DFT results

MeCHO adsorbed on hydroxylated α-Al2O3(0001), with 15.3 bridging OH per nm², coverage 0.73 per nm², intact
functional: RPBE-D3//r2SCAN+rVV10
remark: not checked against measurements
adsorption energy (negative if bound): -0.53 eV

underdense amorphous InGaZnO$_4$ of density 5.53 g/cm³, Ga atom (bonded to 4 O at 1.83 to 1.86 Å), melt-quench model no. 1, without defects
functional: LAK on r2SCAN geometries
remark: such values missed their lab check; a learned potential made the glass
quadrupole coupling C_Q of ⁷¹Ga: 12.6 MHz